CsCuCdS₂ (Cmme) by r²SCAN+rVV10 => Cs 5p PDOS per atom integrated over occupied states 6.0, centroid of the occupied Cs 5p PDOS (E_VBM = 0) -8.34 eV, Cu 3d PDOS per atom integrated over occupied states 9.7, centroid of the occupied Cu 3d PDOS (E_VBM = 0) -1.38 eV, Cd 4d PDOS per atom integrated over occupied states 10, centroid of the occupied Cd 4d PDOS (E_VBM = 0) -8.12 eV
Y₂GaSe (R3̄m) by r2SCAN meta-GGA => plasma energy 3.64 eV, vF,rms 6.04 ×10⁵ m/s, ρ·λ 22.7 ×10⁻¹⁶ Ω m², smallest principal plasma frequency 2.62 eV, Drude plasma energy (maximum over directions) 4.05 eV, product of resistivity and electron mean free path along the most favourable axis 18.1 ×10⁻¹⁶ Ω m²
Mg₂AgSn (P4/mmm) by r2SCAN meta-GGA => reflectance (λ = 450 nm) 70 %, reflectance (λ = 550 nm) 67 %, reflectance (λ = 633 nm) 61 %, reflectance (λ = 650 nm) 62 %
Ca₂SI₂ (R3̄m) by HSE06 hybrid DFT => theoretical bandgap 3.7 eV
C₂₃H₂₄Cl₂CoN₅O₂P (P1) by r²SCAN+rVV10 shifted to the HSE06 gap => long-wavelength index of refraction 1.72, high-frequency dielectric constant 2.95, refractive index n (λ = 589 nm) 1.75, birefringence in the long-wavelength limit 0.099, 589 nm birefringence 0.111, Abbe number Vd 32
Pd(O₂)F₂ (P1̄) by r²SCAN+rVV10 => average electron effective mass 2.70 m_e
LaRh (P6₃/mmc) by r2SCAN meta-GGA => elastic stiffness constant C11 120 GPa, elastic stiffness constant C12 71.5 GPa, elastic stiffness constant C13 64.5 GPa, elastic stiffness constant C33 122 GPa, elastic stiffness constant C44 25.5 GPa
Ca4MgTa3N8 (R-3m) by r2SCAN meta-GGA => volume-specific absorption cross-section σ_abs/V of a small sphere in H₂O (400–700 nm) 5.3 μm²/μm³, volume-specific absorption cross-section σ_abs/V of a small sphere in H₂O (700–1350 nm) 15 μm²/μm³